MgBaB2O5 [C2] by DFT (PBEsol) (remark: doubtful) → hole effective mass (harmonic mean over directions) 2.853 m₀
InSiCN [P3m1] by PBEsol+D3(BJ) → hole effective mass (harmonic mean over directions) 0.524 m₀
CaAg2Cl4 [C2/m] by r2SCAN meta-GGA (remark: doubtful) → hole effective mass (harmonic mean over directions) 1.346 m₀
YScIn2N4 [Cm] by DFT (PBEsol) → hole effective mass (harmonic mean over directions) 0.563 m₀, VRH shear modulus G 104.6 GPa, VRH-averaged elastic modulus E 262.9 GPa, Poisson's ratio νH in the Hill approximation 0.257, polycrystalline P-wave velocity 6.821 km s⁻¹
Mg3Se2Te [Imm2] by r2SCAN meta-GGA → hole effective mass (harmonic mean over directions) 0.745 m₀
ordered In0.25Ga0.75P0.5Sb0.5 [C2] by SG4 → hole effective mass (harmonic mean over directions) 0.099 m₀
TiLa2SrO6 [R-3] by r2SCAN meta-GGA → hole effective mass (harmonic mean over directions) 1.566 m₀
BiSbS2Te [P2/m] by rVV10 (remark: doubtful) → hole effective mass (harmonic mean over directions) 0.459 m₀
CdSrBa2S4 [P2/m] by WC → hole effective mass (harmonic mean over directions) 0.556 m₀
InMg2PN4 [Pmn21] by DFT (PBEsol) (remark: doubtful) → hole effective mass (harmonic mean over directions) 1.595 m₀
ordered In0.4Al0.6P0.6As0.4 [R3m] by r2SCAN meta-GGA → hole effective mass (harmonic mean over directions) 0.282 m₀
Lu3LaS4F4 [Imm2] by r2SCAN+D4 → hole effective mass (harmonic mean over directions) 0.564 m₀
Ag2TiS3 [Cmc21] by AM05 → hole effective mass (harmonic mean over directions) 0.510 m₀
ZrGeO4 [Cmmm] by mTASK → hole effective mass (harmonic mean over directions) 1.716 m₀
AuAs3O8 [C2/m] by DFT (PBEsol) (remark: doubtful) → hole effective mass (harmonic mean over directions) 3.639 m₀
IrAgCs2Cl6 [Fm-3m] by r2SCAN meta-GGA (remark: doubtful: two programs disagree under PBEsol) → hole effective mass (harmonic mean over directions) 2.651 m₀